Calculated properties

With r²SCAN+rVV10, we obtain for rock salt AlN with compensating vacancies on 2.08% of the cation sites and compensating vacancies on 2.08% of the N sites (no applied stress or strain, modeled with an Al47N47 cell) a mean q_B(Al) of 2.54 e and a mean q_B(N) of -2.54 e.
With r²SCAN+rVV10, we obtain for calcium- and titanium-codoped wurtzite AlN, with 16.7% and 16.7% of cation sites occupied, respectively ((0001) thin film under +1% biaxial strain, one quasirandom Al32Ca8Ti8N48 supercell) a mean q_B(Al) of 2.49 e, a mean q_B(Ca) of 1.44 e, a mean q_B(Ti) of 2.02 e and a mean q_B(N) of -2.23 e.
With r²SCAN+rVV10, we obtain for Al:Hf0.5Zr0.5O2 in the antipolar Pbca phase, 6.25 cation% Al, with compensating V_O on 1.56% of O sites (epitaxial constraint: polar phase (111), biaxial strain +1%, orientation of lowest energy for this phase, 1 SQS, Hf15Zr15Al2O63) a mean q_B(Al) of 2.59 e, a mean q_B(Hf) of 2.73 e, a mean q_B(Zr) of 2.68 e and a mean q_B(O) of -1.37 e.
Calculations on wurtzite Al0.75Sc0.25N co-doped with Be on 8.33% of cation sites and O on 8.33% of anion sites (unstressed, disorder represented by a single Al32Sc12Be4N44O4 quasirandom cell) with r²SCAN+rVV10 yield a mean q_B(Al) of 2.50 e, a mean q_B(Be) of 1.73 e, a mean q_B(Sc) of 1.89 e, a mean q_B(N) of -2.34 e and a mean q_B(O) of -1.68 e.
Calculations on Zn+Mo co-substituted rocksalt AlN (cation-site fractions: 12.5% Zn, 4.17% Mo) (unstressed, disorder represented by a single Al40Zn6Mo2N48 quasirandom cell) with r²SCAN+rVV10 yield a mean q_B(Al) of 2.54 e, a mean q_B(Zn) of 1.22 e, a mean q_B(Mo) of 2.37 e and a mean q_B(N) of -2.37 e.
With r²SCAN+rVV10, we obtain for zinc- and silicon-codoped wurtzite AlN, with 16.7% and 16.7% of cation sites occupied, respectively (unstressed, disorder represented by a single Al32Zn8Si8N48 quasirandom cell) a mean q_B(Al) of 2.50 e, a mean q_B(Zn) of 1.11 e, a mean q_B(Si) of 3.15 e and a mean q_B(N) of -2.38 e.
Calculations on HfO2:Al (Pca2₁, 6.25% cation-site substitution, 1.56% of O sites vacant for charge balance) (epitaxial constraint: polar phase (001), biaxial strain -3%, orientation of lowest energy for this phase, 1 SQS, Hf30Al2O63) with r²SCAN+rVV10 yield a mean q_B(Al) of 2.60 e, a mean q_B(Hf) of 2.72 e and a mean q_B(O) of -1.38 e.
Calculations on Al0.75Sc0.25N in the NaCl (B1) structure containing 12.5% yttrium on the metal sites (unstressed, disorder represented by a single Al30Sc12Y6N48 quasirandom cell) with r²SCAN+rVV10 yield a mean q_B(Al) of 2.51 e, a mean q_B(Sc) of 1.89 e, a mean q_B(Y) of 1.96 e and a mean q_B(N) of -2.29 e.
Calculations on wurtzite AlN with La on 8.33% of the cation sites ((0001) film at +3% biaxial strain, one quasi-random Al44La4N48 cell) with r²SCAN+rVV10 yield a mean q_B(Al) of 2.49 e, a mean q_B(La) of 1.83 e and a mean q_B(N) of -2.43 e.
With r²SCAN+rVV10, we obtain for zirconium-doped wurtzite Al0.75Sc0.25N (6.25% of the cation sites) with 2.08% compensating cation vacancies ((0001) thin film under +1% biaxial strain, one quasirandom Al32Sc12Zr3N48 supercell) a mean q_B(Al) of 2.49 e, a mean q_B(Sc) of 1.89 e, a mean q_B(Zr) of 2.33 e and a mean q_B(N) of -2.28 e.
With r²SCAN+rVV10, we obtain for rock salt AlN with In on 4.17% of the cation sites (stress-free, one quasi-random Al46In2N48 cell) a mean q_B(Al) of 2.54 e, a mean q_B(In) of 1.76 e and a mean q_B(N) of -2.51 e.
With r²SCAN+rVV10, we obtain for rock salt Al0.83Sc0.17N with Gd on 12.5% of the cation sites (stress-free, one quasi-random Al34Sc8Gd6N48 cell) a mean q_B(Al) of 2.51 e, a mean q_B(Sc) of 1.89 e, a mean q_B(Gd) of 1.88 e and a mean q_B(N) of -2.33 e.